Task: estimate the BEEF-vdW result for the FePt5Zn4(101) surface (space group P4/mmm) (11.1 Å film) (remark: doubtful: it includes the strain energy of another functional's geometry).
Answer: surface energy 1.7 J/m²

Task: estimate the DFT (PBEsol) result for the L12 titanium trialuminide(111) surface (space group Pm-3m) (11.4 Å film).
Answer: surface energy 1.1 J/m²

Task: estimate the WC result for the BaHg2(110) surface (space group Imma) (4.3 Å film).
Answer: surface energy 1.1 J/m²

Task: estimate the r2SCAN+SOC result for the (100) surface of HfCuSi2 (space group P4/nmm) (3.7 Å film).
Answer: surface energy 1.7 J/m²

Task: estimate the DFT (PBEsol) result for the (110) surface of WNi2Cu (space group P4/mmm) (5.6 Å film).
Answer: surface energy 2.7 J/m²

Task: estimate the r2SCAN+rVV10 result for the BaZnIn3(100) surface (space group I4mm) (9.4 Å film).
Answer: surface energy 0.9 J/m²

Q: What does HSE06 hybrid DFT give for the (010) surface of Ca6AgGa5 (space group Cmmm) (23.0 Å film) (remark: doubtful: it includes the strain energy of another functional's geometry)?
A: The surface energy is 0.7 J/m².

Q: What does r2SCAN meta-GGA give for the Ca2Pd2Ga(010) surface (space group C2/c) (11.3 Å film)?
A: The surface energy is 1.1 J/m².

Task: estimate the HSE06 hybrid DFT result for the Ba4GaO(110) surface (space group Pmn21) (12.4 Å film) (remark: doubtful: it includes the strain energy of another functional's geometry).
Answer: surface energy 0.4 J/m²

Q: What does DFT-LDA give for the Ag3AuSe2(10-10) surface (space group R32) (4.2 Å film) (remark: doubtful: it includes the strain energy of another functional's geometry)?
A: The surface energy is 0.4 J/m².

Q: What does r2SCAN+rVV10 give for the PtNi3(10-10) surface (space group R-3m) (6.8 Å film) (remark: doubtful: it includes the strain energy of another functional's geometry)?
A: The surface energy is 2.4 J/m².

Task: estimate the DFT-LDA result for the MgNiSi(100) surface (space group P4/nmm) (3.8 Å film) (remark: doubtful: it includes the strain energy of another functional's geometry).
Answer: surface energy 1.5 J/m²

Task: estimate the DFT-LDA result for the Pb5STe4(100) surface (space group C2/m) (12.9 Å film) (remark: doubtful: it includes the strain energy of another functional's geometry).
Answer: surface energy 0.5 J/m²

Task: estimate the LDA (VWN) result for the (100) surface of RuIr4 (space group I4/m) (15.1 Å film) (remark: doubtful: it includes the strain energy of another functional's geometry).
Answer: surface energy 3.9 J/m²

Q: What does HSE12 give for the (100) surface of Pd5Au (space group C2/m) (6.8 Å film) (remark: doubtful: it includes the strain energy of another functional's geometry)?
A: The surface energy is 1.3 J/m².

Q: What does SevenNet-l3i5 (machine-learned potential) give for the copper(II) carbodiimide(100) surface (space group Cmcm) (4.5 Å film)?
A: The surface energy is 0.5 J/m².

Task: estimate the PET-OMAD-S (machine-learned potential) result for the WIr3(100) surface (space group Pmmn) (8.7 Å film).
Answer: surface energy 2.7 J/m²

Task: estimate the PET-OMAD-S (machine-learned potential) result for the SrPtWO6(11-20) surface (space group P312) (5.2 Å film).
Answer: surface energy 0.8 J/m²

Q: What does LAK give for the Hg2SeTe(100) surface (space group Pmn21) (9.0 Å film) (remark: doubtful: it includes the strain energy of another functional's geometry)?
A: The surface energy is 0.1 J/m².

Q: What does DFT (PBEsol) give for the (100) surface of SrCaNb2O6 (space group I-42m) (5.6 Å film)?
A: The surface energy is 1.3 J/m².

Q: What does r2SCAN meta-GGA give for the L21 YAu2In(110) surface (4.9 Å film)?
A: The surface energy is 1.0 J/m².

Task: estimate the r2SCAN+D3(BJ)-ATM+SOC result for the HfPdAgAl(110) surface (space group F-43m) (11.4 Å film) (remark: doubtful: it includes the strain energy of another functional's geometry).
Answer: surface energy 1.7 J/m²

Q: What does HSE06 hybrid DFT give for the Pd3AuIn(100) surface (space group Cmcm) (9.2 Å film) (remark: doubtful: it includes the strain energy of another functional's geometry)?
A: The surface energy is 1.1 J/m².

Task: estimate the r2SCAN+rVV10+SOC result for the TaMoB(001) surface (space group Cmcm) (6.3 Å film).
Answer: surface energy 3.9 J/m²